ordered Na0.75Li0.25AgCl2 [R-3m]; r2SCAN meta-GGA; effective mass of electrons 0.39 m_0
BaCaTaN3 [Cmcm]; r2SCAN meta-GGA; effective mass of electrons 0.54 m_0
CuOSmTe [P4/nmm]; r2SCAN meta-GGA; effective mass of electrons 0.93 m_0
AgBr6TeTl [P312]; r2SCAN+rVV10; effective mass of electrons 0.89 m_0
Cl8Cs2Mn3 [C2/m]; r2SCAN+U+rVV10; effective mass of electrons 0.56 m_0
Ca2Cl2Se [R-3m]; r2SCAN+rVV10; effective mass of electrons 0.77 m_0
Ca2O2S2Sn [C2/m]; r2SCAN meta-GGA; effective mass of electrons 1.50 m_0
C8H10K4O13 [C2]; r2SCAN+rVV10; effective mass of electrons 9.80 m_0
F4InV [C2/c]; r2SCAN+U; effective mass of electrons 24.00 m_0
CsLaTe2 [P63/mmc]; r2SCAN+rVV10; effective mass of electrons 0.59 m_0
AsBaO6V [P312]; r2SCAN meta-GGA; effective mass of electrons 1.30 m_0
gallium arsenate [I41md]; r2SCAN meta-GGA; effective mass of electrons 0.27 m_0